DFT results

compound & symmetry & method & result & expt. \\
\hline
triclinic Hf8 O13 Se3 & No. 1 & HSE & computed E$_{g}$^dir 3.45 eV & - \\
rhombohedral Co1 Ni1 & No. 166 & r²SCAN & magnetic moment per atom 1.26 μB/atom & Co1 Ni1 (Fm-3m): saturation moment per atom = 1.2 μB (extrapolated to 0 K and infinite field, magnetic induction) \\
trigonal Ba1 O4 Zn3 & No. 152 & r²SCAN+rVV10 & ρ 5.99 g cm⁻³; ΔE vs. competing phases 32 meV/atom; cohesion energy 4.27 eV/atom & - \\
triclinic Ba1 F4 Mo1 O2 & No. 1 & HSE & computed VBM–CBM gap 5.06 eV & - \\
tetragonal Fe2 Ni1 O4 & No. 122 & r²SCAN & atomic volume 10.2 Å³/atom & - \\
Sc4GaN3 & P63/mmc & r²SCAN & bulk elastic modulus 151 GPa & - \\
orthorhombic Ga4 O7 Sn1 & No. 31 & r²SCAN & magnetic moment per atom 0.00 μB/atom & - \\
orthorhombic In3 P1 S3 & No. 31 & r²SCAN+rVV10 & atomic volume 26.2 Å³/atom & - \\